[r2SCAN] NaK₂I₃ in #164: directional harmonic mean hole mass ⟨1/mh*⟩⁻¹ = 1.087 m₀